First-principles data

When Ga5CoSc (P4/mmm, no. 123) is calculated with phonons alone in PBEsol, at 300 K, the electron mean free path at 300 K is 11.6 nm.

We ran Boltzmann equation in r²SCAN on Li2Zn2Mo3N6 (P3m1) (temperature: 300) and found that its r2SCAN BTE lattice thermal conductivity at 300 K, averaged over x, y and z is 13.24 W m-1 K-1, its smallest principal value of the lattice thermal conductivity tensor at 300 K from the Boltzmann transport equation with r²SCAN is 1.10 W m-1 K-1, its κL,max/κL,min at 300 K (r2SCAN, BTE) is 17.48, its mean relative spectral width of the phonon modes at 300 K from Boltzmann transport theory at the r²SCAN level is 1.1 % and its fractional contribution of intermode tunnelling to κph at T = 300 K from the phonon Boltzmann equation in r2SCAN is 2 %.